Computed values

| compound | case | functional | remark | result |
|---|---|---|---|---|
| non-crystalline Ga-Zn oxide of metal composition Ga:Zn = 1:5 | Zn atom (bonded to 4 O; 4.00 Å from the defect) at interstitial H (charge -1; as H on metal; nearest metals Zn at 1.6 Å, Zn at 1.7 Å, Zn at 2.7 Å, Zn at 2.9 Å and Zn at 3.0 Å) | HSE06 on r2SCAN geometries | such values missed their lab check; a learned potential made the glass; usually not the lowest form at this charge; includes a lasting rearrangement of the glass | quadrupole coupling C_Q of ⁶⁷Zn -25.9 MHz |
| amorphous In-Zn oxide (In:Zn = 1:2) | Zn atom (bonded to 4 O; 3.28 Å from the defect) at interstitial H (charge -1; as H on metal; nearest metals Zn at 1.6 Å, Zn at 1.7 Å, In at 2.8 Å, Zn at 2.8 Å and Zn at 3.3 Å) | r²SCAN | such values missed their lab check; a learned potential made the glass; usually not the lowest form at this charge | quadrupole coupling C_Q of ⁶⁷Zn -22.1 MHz; field-gradient asymmetry η 0.69 |